First-principles data

Calculations on a neutral As-on-Ga antisite in Ga2AlAs3 (space group Cm) (30-atom cell) with HSE06 hybrid DFT yield a calculated energy gap between occupied and unoccupied states of 0.990 eV.

Calculations on a Hf-for-Ta substitution (Hf_Ta) in Ta2O5 (space group Pmmn) (12.5% Hf) with DFT (PBE) (remark: doubtful: the moment doesn't fit the electron count, so bands are partly filled on this k-mesh) yield a total magnetization of the cell of 0.751 μ_B and a maximum local spin moment of 0.160 μ_B.

Calculations on an ultrathin sheet of ScSbSeSTe with RPBE (remark: doubtful) yield an electron affinity of 4.58 eV.

With DFT (PBEsol), we obtain for the (11-20) surface of CdZnNF (space group P3m1) (8.5 Å film) an avg. NN distance r_NN of 2.039 Å, a geometric slab thickness excluding atomic radii of 7.114 Å and a closest atom–atom distance of 1.874 Å.

With DFT (PBEsol), we obtain for the (010) surface of W3Mo2 (space group Fmmm) (8.9 Å film) a work function φ of 4.88 eV.

With r2SCAN meta-GGA, we obtain for a neutral Mg vacancy (site 2 of 2) in Mg5ZnO6 (space group P31m) (36-atom cell) a total magnetization of the cell of 2 μ_B and a maximum local spin moment of 0.338 μ_B.

With HSE06 hybrid DFT, we obtain for a Pb-for-Ag substitution (Pb_Ag) in AgBiMo2O8 (space group I-4) (1 in 4) (remark: doubtful) a total magnetization of the cell of 1 μ_B.

Calculations on the (11-20) surface of LaY3O6 (space group P3m1) (7.4 Å film) with r2SCAN meta-GGA yield an avg. NN distance r_NN of 2.198 Å, a geometric slab thickness excluding atomic radii of 6.008 Å and a closest atom–atom distance of 2.090 Å.

With SevenNet-0 (machine-learned potential), we obtain for Ba2HfZrSO5 (space group Imma) a volume per atom of 16.8 A^3/atom.

Calculations on the (0001) surface of Li3Ag (space group P63/mmc) (11.6 Å film) with WC yield a density of states within about 0.2 eV of the Fermi energy of 0.492 states/eV per atom.

With DFT (PBEsol), we obtain for GdO (space group F-43m) an a-axis lattice constant of 5.314 Å.

With r2SCAN meta-GGA, we obtain for VCo4Ni3Si4 (space group Pm) a density of states within about 0.4 eV of the Fermi energy of 0.778 states/eV per atom.

Calculations on the (010) surface of HfZrO4 (space group Pmmn) (3.6 Å film) with PET-MAD-S 1.6 (machine-learned potential) yield a surface energy γ of 1.10 J/m^2.

With DFT (PBE), we obtain for an ultrathin sheet of MoReS4 (space group Cm) (2 layers) a work function φ of 4.43 eV.

With DFT (PBEsol), we obtain for the (100) surface of orthorhombic PtSi (space group Pnma) (11.2 Å film) an avg. NN distance r_NN of 2.397 Å, a geometric slab thickness excluding atomic radii of 10.15 Å and a closest atom–atom distance of 2.351 Å.

Calculations on an As-for-Te substitution (As_Te) (site 8 of 8) in WMo2SnTe8 (space group Pm) (1 in 16) with r2SCAN+D3(BJ) yield an a-axis lattice constant of 6.314 Å, a b-axis lattice constant of 3.543 Å, a lattice constant c of 14.16 Å, an avg. dopant–NN distance (3 neighbors) of 2.570 Å and a lattice volume change on a per-atom basis of -1.607 %.

Calculations on a Zn-for-Al substitution (Zn_Al) in GaAlPAs (space group Pmm2) (25% Zn) with WC yield a calculated maximum gap around the Fermi energy of 0.853 eV and a calculated energy gap between occupied and unoccupied states of 0.000 eV.

Calculations on hexagonal ZnS with r2SCAN+D3(BJ)-ATM yield a calculated maximum gap around the Fermi energy of 2.830 eV and a calculated energy gap between occupied and unoccupied states of 2.830 eV. When it is measured, the band gap is 3.91 eV (2H, 2 K, gap at Gamma).

Calculations on a neutral vacancy on the Ti sublattice (V_Ti) (site 2 of 2) in Hf2NbTi3C6 (space group C2/m) (24-atom cell) with DFT (PBE) yield a density of states within about 0.4 eV of the Fermi energy of 0.323 states/eV per atom.

With DFT (PBE), we obtain for Sc2InAl2N5 (space group C2/m) a directionally averaged hole effective mass (harmonic mean) of 0.508 m_e, a modulus of rigidity (Hill average) of 130.7 GPa and a Young's modulus E in the Hill approximation of 321.7 GPa.

Calculations on an ultrathin sheet of InGaS2 (space group P63mc) (1 layer) with RPBE+D3 yield a calculated lowest direct band-gap energy E_dir of 2.118 eV.

Calculations on the (11-20) surface of CdSnAs2 (space group R-3m) (6.0 Å film) with r2SCAN meta-GGA yield a surface energy γ of 0.65 J/m^2.

With r2SCAN meta-GGA, we obtain for the (100) surface of D022 VAl3 (space group I4/mmm) (5.7 Å film) a calculated E_g of 0.00 eV.

With DFT (PBE), we obtain for neutral Nb on the Li site (Nb_Li) in NaLiNb2O6 (space group R3) (40-atom cell, from the pure elements) an energy of formation of 3.21 eV.